[DD-PBE0 on HSE06 geometries] monoclinic hafnium oxide, C_O-Cu_i associate, charge 0, spin 1/2, on the O site with 4 Hf at a mean 2.20 Å, about C1 symmetry, nucleus: O with 4 Hf at 2.11 to 2.27 Å, 2.73 Å from the atom with the most spin: isotropic part of the ¹⁷O hyperfine tensor = -8.06 MHz, anisotropic ¹⁷O hyperfine coupling constant b (A∥ = a + 2b) = -2.77 MHz, ¹⁷O quadrupole coupling constant = 0.73 MHz, integrated spin magnetization in the atom's Voronoi volume = 0.017 electrons
[r2SCAN] non-crystalline In–Ga–Zn oxide with [In]:[Ga]:[Zn] = 2:1:1, In atom (bonded to 5 O; to 6 O without the defect; 3.56 Å from the defect) at an O vacancy holding two H (charge 0; as two H on metals; the missing O was bonded to 1 In, 2 Ga and 1 Zn; nearest metals Ga at 1.7 Å, Zn at 1.8 Å, In at 2.2 Å, Ga at 3.1 Å and In at 3.7 Å) (remark: not checked against measurements; a learned potential made the glass; with the core hole its sign may differ): initial-state indium 1s core-electron binding energy minus its mean value in the film without defects = 0.22 eV, initial-state chemical shift of the In 1s XPS binding energy from the same atom's defect-free value = 0.00 eV
[rev-vdW-DF2] CH3CHO adsorbed on the Pt(111) surface: ΔE_ZPE upon adsorption = 0.05 eV, Bader charge on the adsorbate (net) = -0.26 e, work function change upon adsorption at one adsorbate per 1.29 nm² = -0.46 eV, maximum harmonic vibrational wavenumber of the adsorbate = 3024 cm^-1
[harmonic transition-state theory on rev-vdW-DF2] the reaction WOCl4* + H* → WOCl3* + HCl* on Si-terminated tetragonal WSi2(112) precovered with 7.2 H per nm², 1.24 nm² cell (remark: this method missed its lab check on clean surfaces' barriers; the layer rearranges into a higher form than its reference, and a lower one may exist; the barrier may be too high, as the path starts above the reactants' lowest state; the barrier may be too low, as DFT didn't follow the whole path; DFT didn't follow the whole path; may be too fast, as any rise to the separated fragments isn't counted; further bonds break past the saddle): lg(k_f/s⁻¹) at 200 °C, site-normalised, unit coverages = -7.4, lg(k_f/s⁻¹) at 300 °C, site-normalised, unit coverages = -3.7, lg(k_f/s⁻¹) at 400 °C, site-normalised, unit coverages = -1.2